Within r2SCAN with HSE06's shift, a-Zn0.66W0.18Mg0.09Ga0.07O1.395 (remark: a learned potential made the glass) is found to have a refractive index at 633 nm of 1.960.